Gd<sub>2</sub>Ru<sub>3</sub>Pt (R-3m, No. 166) by r²SCAN (remark: doubtful) → bulk modulus 161 GPa
TiRhAg (C2/c, No. 15) by HSE06 → bulk modulus 172 GPa
ordered Hg<sub>0.8</sub>Mg<sub>0.2</sub>S (R3m, No. 160) by PBEsol → bulk modulus 59 GPa
In<sub>4</sub>Al<sub>2</sub>PSb<sub>5</sub> (P3m1, No. 156) by PBEsol → bulk modulus 48 GPa